Calculated properties

amorphous SiO2 with 4.1 OH per nm², reaction O-[C3H9Si]* + HfCp2Cl2 → O-Hf(C5H5)2Cl* + [C3H9Si]Cl (HfCp2Cl2 = dichlorobis(cyclopentadienyl)hafnium) at a full inhibitor layer of (dimethylamino)trimethylsilane (bound by SiMe3(NMe2) + H* → SiC3H9* + C2H7N; 2.8 per nm²), less one molecule per cell,, 1.45 nm² cell, gas at 10 Pa by transition-state theory on HSE06-D3(BJ)//r2SCAN+rVV10 (remark: not checked against measurements; a higher saddle may lie on the way; one patch of a glass that a learned potential made; the slab has a lower form; with estimated vibrations) → decadic logarithm of the rate coefficient in s⁻¹ for reaction out of the adsorbed state at 250 °C -19.6
Cs (space group Im-3m) by r2SCAN meta-GGA → cell parameter a 6.271 angstrom [lab value: a = 6.05 Å (bcc, equilibrium value at absolute zero)]
unsupported w-ZnO(11-20) film (P6_3mc, 10 cation layers), after adsorption of 1 HCl per 29 Å² on each of the two surfaces by r2SCAN+rVV10 (remark: not checked against measurements) → average Bader charge per cation in cation layer 1 from each surface, both sides averaged 1.25 e, average Bader charge per cation in cation layer 2 from each surface, both sides averaged 1.27 e, average Bader charge per cation in cation layer 3 from each surface, both sides averaged 1.27 e, average Bader charge per cation in cation layer 4 from each surface, both sides averaged 1.27 e, average Bader charge per cation in cation layer 5 from each surface, both sides averaged 1.27 e
Si2H6 on a-Al2O3 with 7.2 F per nm², adsorbed without dissociation, 0.90/nm² by r2SCAN+rVV10 (remark: not checked against measurements; one small patch, and a learned potential made the glass; the surface is metastable, as it has a lower form) → adsorption energy, negative when adsorption is favourable -0.59 eV
InGaZnO4 in a low-density amorphous state at 5.53 g/cm³, O atom (bonded to 1 In and 2 Ga; 2.74 Å from the defect) at an O vacancy (charge 0; the missing O was bonded to 2 In and 1 Ga; nearest metals Ga at 1.2 Å, In at 1.8 Å, In at 2.6 Å, Ga at 3.3 Å and Zn at 3.6 Å) by HSE06 on r2SCAN geometries (remark: such values missed their lab check; a learned potential made the glass) → ¹⁷O QCC (C_Q) 5.27 MHz
slab model of the orthorhombic Pbcn HfO2 (111) surface (free-standing, 5 cation layers), 4.9 × 5.7 × 5.2 Å cell setting, +1.5% equibiaxial strain, adsorbate-free by r2SCAN+rVV10 (remark: not checked against measurements) → specific surface energy (mean of both faces, relative to the equally strained crystal) 1.70 J/m2, total energy referenced to the zero-strain bulk monoclinic phase (space group P21/c) 662.8 meV per cation, ΔE_bulk of the parent crystal at the same strain vs. the strain-free m-phase (P21/c) 138.0 meV per cation, vacuum-level difference ΔE_vac between the two sides (absolute value) 0.00 eV
GaAl7N8 (space group Cm), Mg_Ga center, ordered alloy, chemical potentials referenced to the elemental phases by r2SCAN with HSE06 band edges (remark: not checked against measurements) → defect formation energy with EF halfway between the VBM and CBM -0.01 eV, stable charge state q at midgap EF -1 e
an isolated pair of neutral V and Te atoms, lowest electronic state found, relative to the separate atoms by scalar-relativistic ωB97M-V (remark: not checked against measurements) → pair potential V(r) at r = 0.3 Å 7715.4 eV, pair potential V(r) at r = 0.35 Å 5208.3 eV, pair potential V(r) at r = 0.4 Å 3657.5 eV, pair potential V(r) at r = 0.45 Å 2656.6 eV, pair potential V(r) at r = 0.5 Å 1962.6 eV, pair potential V(r) at r = 0.6 Å 1074.9 eV
reaction MoH2Cl3⁺(g, rearranged) → MoH2Cl2(g) + Cl⁺(g) by ωB97M-V//ωB97X-D3(BJ) (remark: not checked against measurements) → ΔE of dissociation at 0 K 7.76 eV
Si on In's site near the interface of amorphous Al2O3 on bixbyite In2O3(001), 3.7 Å into the bixbyite In2O3 from interface 1 by TASK (remark: one site in one model; shallow levels aren't counted) → stable defect charge q over the entire band gap of bixbyite-type In2O3 1 e
bare TiN(100), C atom (bonded to 3 H and C; one of 2 alike) of intact adsorbed tricarbonyl(2,3-dimethylbutadiene)ruthenium, coverage 0.86 per nm² by r2SCAN on r2SCAN+rVV10 geometries → ground-state Bader charge of C 0.03 e
cyclo[CH2CH2CHCHCH]* dissociation to CpH* and H* over Al/Co-terminated CoAl(110) by RPBE//rev-vdW-DF2 (remark: not checked against measurements) → ΔE_rxn (species adsorbed separately) -0.54 eV
P(NH2)⁻ formation through loss of neutral NH2 in DEA to gaseous P(NH2)2 by ωB97M-V//ωB97X-D3(BJ) (remark: not checked against measurements) → 0 K thermochemical threshold energy 2.79 eV
the gas-phase dissociative electron attachment e⁻ + PtMe3 → PtMe2⁻ + CH3 by ωB97M-V//ωB97X-D3(BJ) (remark: not checked against measurements) → 0 K thermochemical threshold energy 0.35 eV
Ti3AlC(001)/m-HfO2(001)/Ti3AlC(001) stack, model's 4 Al atoms bonded to seven Ti and one O in the electrode in a stack by PBEsol on r2SCAN geometries (remark: atoms' shifts narrowly missed their lab check; one small model of the interface; the stack's own moments are left out; the frozen core made Al's shifts 12% off in test molecules) → mean initial-state Al 2p CLS relative to the average BE in the electrode interior 0.57 eV, minimum initial-state Al 2p binding energy minus the mean value inside the electrode 0.50 eV, maximum initial-state contribution to the Al 2p binding-energy shift, measured from the mean line inside the electrode 0.68 eV
(010) surface of fluorinated β-Ga2O3, 11.6 F atoms/nm², reaction Ga* + 3 F* + 2 Hhfac(g) → Ga vacancy + GaF(hfac)2(g) + 2 HF(g) at a top Ga atom (originally bonded to 3 F and 2 O), lateral cell area of 1.37 nm² by r2SCAN+rVV10 (remark: this method missed its lab check on which materials etch; the surface is metastable, as it has a lower form) → overall reaction energy per atom removed 3.89 eV